gallium mononitride, vacancy–oxygen complex (V_Ga–O_N), charge -2, atom: N with 3 Ga at 1.85 Å, 2.1 Å from the defect
functional: PBEsol ΔSCF on r2SCAN geometries
remark: such values missed their lab check
N 1s core-level binding energy shift from the defect-free crystal: -2.12 eV

MgCp2 adsorbed on bare Cu(111), molecular adsorbate, areal density 1.14 nm⁻²
functional: r2SCAN+rVV10
remark: partly dissociated, with a bond stretched by over 18%; at best metastable, as a reacted form is lower in r2SCAN+rVV10
Bader net charge on the adsorbed molecule or its fragments: 0.35 e
ΔWF on adsorption: -0.77 eV

V_O defect in amorphous In-Ga-Zn oxide, In/Ga/Zn = 1/1/2, N = 162 atoms, sample 5
functional: HSE06 (relaxed in HSE06) + transition-state theory with r2SCAN prefactors
remark: a learned potential made the glass; not checked against measurements
Ea of defect diffusion in charge state +2, 100–400 °C: 1.24 eV
base-10 logarithm of the diffusivity prefactor D0 in cm²/s in the +2 charge state, 100–400 °C: -1.7

polar Pca2₁ HfO₂ containing Sr on 3.12% of cation sites together with compensating O-site vacancies on 1.56% of O sites, (111) film, 0% biaxial strain, Hf₃₁SrO₆₃ SQS cell, homogeneous polarization switching via Pbcm with O crossing the cation planes
functional: r2SCAN+rVV10
mean anion–cation relative displacement: 0.684 angstrom
anion effective charge Z_eff averaged over its displacement: -2.04 e

SiCl4 adsorbed on amorphous HfO2 with 6.7 OH per nm², coverage 0.84 per nm², reacted: split into SiCl3 (on O) and Cl (on Hf), 1 Si-Cl bond opened
functional: ωB97M-V//r2SCAN+rVV10
remark: not checked against measurements; one small patch, and a learned potential made the glass; other products may be lower
adsorption energy with surface reaction, referenced to the gas-phase molecule (exothermic negative): -2.13 eV

complex formation equilibrium [La(H₂O)₉]³⁺ + C₂H₆O₇P₂²⁻ ⇄ [La(C₂H₆O₇P₂)(H₂O)₆]⁺ + 3 H₂O in aqueous medium, ligand, in any protonation state: 1-hydroxyethane-1,1-diphosphonate
functional: PBE0-D3(BJ)/SMD//B3LYP-D4 with no outer waters
remark: the same calculation in ωB97M-V/SMD missed its lab check; the method's mean absolute error on like measurements is 8.8 log units
log₁₀ K_bind (25 °C): 15.2

an isolated pair of neutral Sr and Tl atoms, lowest electronic state found, head-on collision, by centre-of-mass energy
functional: scalar-relativistic MP2
remark: not checked against measurements; lacks spin-orbit coupling, which matters here
internuclear separation at closest approach for E = 1 eV: 2.531 angstrom
internuclear separation at closest approach for E = 3 eV: 2.252 angstrom
internuclear separation at closest approach for E = 10 eV: 1.907 angstrom
internuclear separation at closest approach for E = 30 eV: 1.581 angstrom
internuclear separation at closest approach for E = 100 eV: 1.247 angstrom

gaseous Ge(OH)(dmap), name: (1-dimethylamino-2-propoxo)(hydroxo)germanium
functional: r2SCAN-D4//ωB97X-D3(BJ)
remark: not checked against measurements; the ion is at best metastable
VDE of the anion after isomerisation: 0.84 eV

zinc-blende InP (space group F-43m), S on P's site, charge +1, no free-carrier scattering
functional: HSE06 (partly with r2SCAN force constants) + T-matrix and Boltzmann transport
remark: the same calculation in r2SCAN missed its lab check on dopants that give free carriers; the defect's scattering is probably a little low
lattice contribution to the thermal conductivity at room temperature with 1 × 10¹⁷ defects per cm³: 71.7 W/m-K
lattice component of the thermal conductivity at room temperature with 1 × 10¹⁸ defects per cm³: 71.3 W/m-K
phonon thermal conductivity at room temperature and a defect density of 1 × 10¹⁹ cm⁻³: 67.9 W/m-K
κL at room temperature with 1 × 10²⁰ defects/cm³: 50.3 W/m-K
κ_lat(300 K) at a defect concentration of 1×10²¹ cm⁻³: 24.3 W/m-K

Li–O pair (neutral atoms, isolated), positive sign corresponds to δ+ on O, lowest electronic state obtained
functional: scalar-relativistic r2SCAN
μ at 0.05 Å separation: 0.34 D
μ at 0.07 Å separation: 0.83 D
μ at 0.1 Å separation: 2.07 D
μ at 0.125 Å separation: 3.30 D
μ at 0.15 Å separation: 4.10 D
μ at 0.2 Å separation: 4.22 D

am-SiO₂ with a surface OH concentration of 4.1 per nm², C atom (in a molecule with no bond to the surface; bonded to 2 H, N and C; one of 4 alike) of intact adsorbed Zr(NEtMe)4, adsorbed at an areal density of 0.69/nm²
functional: r2SCAN ΔSCF on r2SCAN+rVV10 geometries
remark: its lab check passed, but had no case like this; one small patch, and a learned potential made the glass; the surface is metastable, as it has a lower form; at best metastable, as a reacted form is lower
C 1s XPS peak position on a binding-energy scale zeroed at the adsorbate-free surface's vacuum level and calibrated with one measured line: 290.92 eV

rutile cell of 8 TiO₂ formula units with 1 Ti replaced with Nd and 1 H inserted interstitially, lowest in energy of the arrangements tried, cell shape and volume relaxed, space group P1
functional: r2SCAN+rVV10
remark: not checked against measurements; the rutile cell is partly reconstructed; 4f levels left out
normalised weight w_O at the valence band edge: 0.98
Ti character of the CBM: 0.94
O character of the CBM: 0.05

HI(ads) on TiN(100) with N/Ti termination
functional: rev-vdW-DF2
shortest I–Ti bond length between adsorbate and surface: 3.23 angstrom
d(I–H) in the adsorbate: 1.65 angstrom

gas-phase dissociation GeMeEt → GeMe + C2H5
functional: PBE0-D3(BJ)//ωB97X-D3(BJ)
remark: not checked against measurements
bond dissociation energy D_0: 2.48 eV

hydroxylated m-ZrO₂(1̄11) slab carrying 4.5 bridging OH per nm², reaction O-H* + MoO2Cl2 → O-MoO2Cl* + HCl at a full inhibitor layer of butylphosphonic acid (bound by BuPO3H2 + OH* → PC4H10O3* + H2O; 4.5 per nm²), in-plane cell area 1.33 nm², pressure of the gas 10 Pa
functional: transition-state theory on r2SCAN+rVV10
remark: not checked against measurements; from a constrained structure, not a true saddle; the final products' energy is unknown; the reference layer relaxed to a lower form; with estimated vibrations
log10(net TOF / s⁻¹) at 250 °C, without competing reactions: -29.9
log10(net TOF / s⁻¹) at 400 °C, without competing reactions: -23.6
log10(net TOF / s⁻¹) at 550 °C, without competing reactions: -19.6

zinc blende GaN with Zn on 2.08% of the cation sites and O on 2.08% of the anion sites, stress-free, one quasi-random Ga47ZnN47O cell
functional: r2SCAN+rVV10
CN_eff(Ga): 4.0
mean bond length at Ga sites: 1.943 angstrom
CN_eff(Zn): 3.8
mean bond length at Zn sites: 2.001 angstrom
CN_eff(N): 4.0
mean bond length at N sites: 1.943 angstrom

surface-bound CCCC on silicon-terminated tetragonal WSi₂(112)
functional: rev-vdW-DF2
shortest C–Si bond length between adsorbate and surface: 1.87 angstrom
shortest C–W bond length between adsorbate and surface: 2.25 angstrom
maximum C–C bond distance in the adsorbate: 1.47 angstrom

dissociation of NiCl₂(NH₃)⁻ into NiCl(NH₃) and Cl⁻ in the gas phase
functional: ωB97M-V//ωB97X-D3(BJ)
remark: not checked against measurements
dissociation energy at 0 K: 1.58 eV

model native oxide of Mo: a-MoO₃, 4.1 OH nm⁻², bis(dimethylamino)dimethylsilane adsorbed, in-plane cell area 1.46 nm², pressure of the gas 10 Pa
functional: transition-state theory on r2SCAN+rVV10
remark: not checked against measurements; an electron probably moves on adsorption; one patch of a glass that a learned potential made; the adsorbed molecule is an ion
log10(θ) at adsorption-desorption equilibrium for the intact molecule, 250 °C, reactions ignored: -4.2

bare Mo(110), reaction SiH3(NiPr2) → C6H16NSi* + H* (by C-H scission; SiH3(NiPr2) = (diisopropylamino)silane), 1.12 nm² cell
functional: RPBE//r2SCAN+rVV10
remark: not checked against measurements
ΔE_rxn (separated reactants → adsorbed products): -0.81 eV

hydroxylated anatase TiO₂(001) with a terminal OH coverage of 4.7 per nm², in which 3.1 OH per nm² have been replaced by F, removal of one surface atom as TiF4(g), A = 1.28 nm² per surface cell
functional: rev-vdW-DF2//r2SCAN+rVV10
remark: not checked against measurements; a rebuilt layer, which a real surface needn't reach; an upper bound
ΔE_removal at the most favorable site found, with any ligands drawn from the surface: 5.53 eV

F–Bi pair (neutral atoms, isolated), lowest-energy state found, with respect to the isolated atoms
functional: scalar-relativistic MP2
remark: not checked against measurements
two-body interaction energy at 0.35 Å separation: 3168.1 eV
two-body interaction energy at 0.4 Å separation: 2228.5 eV
two-body interaction energy at 0.45 Å separation: 1608.4 eV
two-body interaction energy at 0.5 Å separation: 1179.6 eV
two-body interaction energy at 0.6 Å separation: 658.7 eV
two-body interaction energy at 0.7 Å separation: 386.1 eV

antipolar orthorhombic ZrO₂ (Pbca) with 12.5% of the cations replaced by Ga and 6.25% of the anions by F, σ = 0, single SQS configuration, Zr₂₈Ga₄O₆₀F₄
functional: LDA
remark: not checked against measurements
minimum pseudocubic lattice parameter: 4.974 angstrom
pseudocubic lattice parameter bpc, with apc ≤ bpc ≤ cpc: 5.025 angstrom
longest pseudocubic lattice parameter: 5.193 angstrom

hcp strontium (space group P6₃/mmc, hexagonal), crystal structure from r2SCAN
functional: r2SCAN
ballistic conductance per unit area across the (0001) plane: 0.318 ×10¹⁵ S/m²
ballistic conductance per unit area across the (101̄0) plane: 0.218 ×10¹⁵ S/m²
ballistic conductance per unit area across the (112̄0) plane: 0.225 ×10¹⁵ S/m²
ballistic conductance per unit area across the (101̄1) plane: 0.263 ×10¹⁵ S/m²

elemental silicon, aluminum–aluminum complex (Al_Si–Al_Si), charge -1, spin 1/2, about D3d symmetry, nucleus: Si with 4 Si at 2.35 to 2.36 Å, 5.86 Å from the atom with the most spin, mean of 6 alike
functional: PBEsol on HSE06 geometries
Voronoi atomic spin population ρ: 0.012 electrons

wurtzite AlN with 4.17% Ca and 4.17% Ti on the cation sublattice, σ = 0, single SQS configuration, Al₄₄Ca₂Ti₂N₄₈
functional: LDA
remark: the same calculation in r2SCAN+rVV10 missed its lab check
ε∞ perpendicular to c: 4.73
ε∞ (E ∥ c): 4.98

polar orthorhombic (Pca21) ZrO2 with Ba on 3.12% of the cation sites and compensating vacancies on 1.56% of the O sites, clamped to the polar phase's (001) plane at +1% biaxial strain, in its own lowest orientation, one quasi-random Zr31BaO63 cell
functional: HSE06 on r2SCAN+rVV10 geometries
remark: not checked against measurements
offset of the highest occupied level from that of the polar Pca2_1 film, aligned at the anions: -0.01 eV
CBO with respect to the polar Pca21 film, aligned at the anions: 0.06 eV

Ni–Pb pair (neutral atoms, isolated), lowest state identified, spin-unrestricted SCF
functional: scalar-relativistic r2SCAN
⟨S²⟩(R = 0.8 Å): 2.01
⟨S²⟩(R = 0.9 Å): 2.01
⟨S²⟩(R = 1 Å): 2.01
⟨S²⟩(R = 1.1 Å): 2.02
⟨S²⟩(R = 1.2 Å): 2.06
⟨S²⟩(R = 1.3 Å): 2.08

bare (0001) surface of α-Al₂O₃, C atom (bonded to 3 H and C; one of 6 alike) of intact adsorbed SiH2(NHtBu)2, adsorbed at an areal density of 0.73/nm²
functional: HSE06 ΔSCF on r2SCAN+rVV10 geometries
remark: its lab check passed, but had no case like this; partly dissociated, with a bond stretched by over 18%; a bond of the surface opens
C 1s XPS peak position on a binding-energy scale zeroed at the adsorbate-free surface's vacuum level and calibrated with one measured line: 289.74 eV

bare Ru(0001), reaction RuO4 → RuO3* + O*, 1.01 nm² cell
functional: r2SCAN+rVV10
remark: this method missed its lab check on barriers; a higher saddle may lie on the way; other bonds change too; the path was followed in a higher electronic state
TS energy relative to separated reactants: -5.26 eV
maximum barrier from a local minimum on the reaction path: 0.00 eV

initially bare Ir(111), after adsorbing 11.8 H per nm², reaction H(g) → H(surface), 0.76 nm² cell
functional: RPBE//r2SCAN+rVV10
remark: r2SCAN+rVV10 missed its lab check
mean reaction energy between zero coverage and this coverage: -2.55 eV

gallium monoarsenide (space group F4̄3m, cubic), magnesium on the gallium site at the undissociated screw dislocation, Burgers vector 1/2⟨110⟩, line along ⟨110⟩, core structure: glide set, reconstructed with a double period, one defect per 16.0 Å of line
functional: r2SCAN
remark: this method missed its lab check in Si
binding energy to the dislocation in charge state -1 (positive = attractive): 0.51 eV